DFT results

GAM run on Fe2O3 [No. 167] finished: density of states within about 0.4 eV of the Fermi level = 0.896 states/eV per atom, spin polarisation near the Fermi level = -27.63 %, largest spin moment on one atom = 3.066 μB; vs experimental value: Fe2O3 (α, R-3c): ordered moment = 4.9 μB (for Fe, 4.2 K)
PBEsol run on Mg10Zn3Ga3 [No. 189], Zn_Ga (q = 0), 32-atom simulation cell finished: density of states within about 0.4 eV of the Fermi level = 0.376 states/eV per atom
PBEsol run on A15 Cr3Ge finished: density of states within about 0.4 eV of the Fermi level = 0.747 states/eV per atom
PBEsol run on LaPdGa [No. 187], Pt_Pd, dopant: Pt, 16.7% finished: density of states within about 0.4 eV of the Fermi level = 0.769 states/eV per atom
PBEsol run on WIrCo2 [No. 40], Mn_Co (next to 6 Co, 2 Ir and 4 W), 1 out of 16 finished: density of states within about 0.4 eV of the Fermi level = 0.795 states/eV per atom, spin polarisation near the Fermi level = 0.41 %, largest spin moment on one atom = 0.484 μB
PBEsol run on Ti3Sn [No. 221], Ce_Ti, 1 out of 24 finished: density of states within about 0.4 eV of the Fermi level = 1.430 states/eV per atom
r2SCAN run on ZrWSi [Pnma] finished: density of states within about 0.4 eV of the Fermi level = 0.386 states/eV per atom
HSE06 run on Cu5Zn6 [Immm] finished: density of states within about 0.4 eV of the Fermi level = 0.225 states/eV per atom
N12 run on Fe5Co [No. 164] finished: density of states within about 0.4 eV of the Fermi level = 1.570 states/eV per atom
PBEsol run on Hf6PtTe2 [No. 157] finished: density of states within about 0.4 eV of the Fermi level = 0.602 states/eV per atom
HSE06 run on Ti4ZnGeC2 [No. 187], B_C, 1 out of 8 finished: density of states within about 0.4 eV of the Fermi level = 0.351 states/eV per atom
r2SCAN run on Ni6In2N [No. 225] finished: density of states within about 0.4 eV of the Fermi level = 0.583 states/eV per atom
r²SCAN+rVV10 run on Ti2Ni [No. 227], As_Ni, 1 out of 8 finished: density of states within about 0.4 eV of the Fermi level = 1.175 states/eV per atom
PBEsol run on Sc2Ta3C4 [No. 12], V_Sc (q = 0), 27-atom simulation cell finished: density of states within about 0.4 eV of the Fermi level = 0.312 states/eV per atom
r2SCAN run on SrAu6Ga2 [No. 12] finished: density of states within about 0.4 eV of the Fermi level = 0.327 states/eV per atom
rev-vdW-DF2 run on Mg6PtIn2 [No. 157] finished: density of states within about 0.4 eV of the Fermi level = 0.349 states/eV per atom
WC run on Ba3FeRuO8 [No. 160] (remark: doubtful: the average over energy may be far from the value at the Fermi level itself, and can even change the other way) finished: density of states within about 0.4 eV of the Fermi level = 0.465 states/eV per atom
r2SCAN run on Fe2SnBiO6 [No. 146], Ru_Fe (3-fold site), 1 out of 8 (remark: not the ground state) finished: density of states within about 0.4 eV of the Fermi level = 0.304 states/eV per atom, spin polarisation near the Fermi level = -92.58 %, net spin moment of the cell = 32 μB, largest spin moment on one atom = 3.896 μB
AM05 run on Sn6Te4Se [No. 5] finished: density of states within about 0.4 eV of the Fermi level = 0.391 states/eV per atom
HSE06+D3(BJ) run on 4H(b)-TaSe2, Sn_Se (site 2 of 2), 1 out of 24 finished: density of states within about 0.4 eV of the Fermi level = 0.389 states/eV per atom
HISS run on La2Ni2Ga [No. 15] finished: density of states within about 0.4 eV of the Fermi level = 0.495 states/eV per atom
SCAN+rVV10 run on Pt9ZnSn2 [P4/mmm], neutral Sn-on-Pt antisite (site 4 of 4), 24-atom cell finished: density of states within about 0.4 eV of the Fermi level = 0.299 states/eV per atom
LDA run on Ca2Ag3AlSn4 [No. 115], Ag_i (q = 0), 30-atom simulation cell finished: density of states within about 0.4 eV of the Fermi level = 0.239 states/eV per atom
r2SCAN run on Sn5Ge4Si3 [No. 8], V_Ge (q = 0) (next to 2 Ge and 2 Si), 36-atom simulation cell finished: density of states within about 0.4 eV of the Fermi level = 0.158 states/eV per atom
HSE06 run on TiAl3 [No. 139], Mg_Ti (site 1 of 2), dopant: Mg, 25% finished: density of states within about 0.4 eV of the Fermi level = 0.341 states/eV per atom
LDA run on Ba2SrFe3O9 [No. 164] finished: density of states within about 0.4 eV of the Fermi level = 0.271 states/eV per atom, spin polarisation near the Fermi level = -27.15 %, largest spin moment on one atom = 2.804 μB
r2SCAN run on Rh4Al [No. 87] finished: density of states within about 0.4 eV of the Fermi level = 0.906 states/eV per atom
r2SCAN run on NbGeC2 [No. 156], Ta_Nb (site 2 of 4), dopant: Ta, 25% finished: density of states within about 0.4 eV of the Fermi level = 0.291 states/eV per atom
r²SCAN+SOC run on LaAg2Al2 [No. 129] finished: density of states within about 0.4 eV of the Fermi level = 0.567 states/eV per atom
BEEF-vdW run on SrCo2Al9 [No. 191], Fe_Co, 1 out of 4 finished: density of states within about 0.4 eV of the Fermi level = 0.271 states/eV per atom
rev-vdW-DF2 run on rock-salt ScSe finished: density of states within about 0.4 eV of the Fermi level = 0.653 states/eV per atom
HSEsol run on Ca2YPt9 [C2/m], Hf substituting for Ca, 1 in 6 finished: density of states within about 0.4 eV of the Fermi level = 0.527 states/eV per atom